Computed values

Compound & Symmetry & System & Functional & Remark & DOS within ~0.4 eV of E$_{F}$ [states/eV per atom] & Spin polarisation of the electronic states near the Fermi level [%] & Total spin moment m$_{s}$ of the cell [Bohr magnetons] & Highest spin moment of any atom [Bohr magnetons] \\
\hline
Zr$_{2}$Fe$_{2}$In & P4/mbm & hafnium-on-zirconium substitution (HfZr), on 1 of 12 sublattice sites & HSE06 & doubtful: the cells may be in different spin or electronic states, so their differences needn't come from the stated change & 0.457 & -0.34 & 27.6 & 3.060 \\